Formula & Space group & Case & Functional & Share of the bulk's bonds lost in the ideal cut (bonds of up to 2.93 Å) [%] & Share of undercoordinated atoms in the ideal cut [%] \\
\hline
PdSi & Pnma & free-standing 0.47 nm diameter [010] nanowire, 4 atoms per repeat, as Pd2Si2 & DFT-r2SCAN & 56 & 100 \\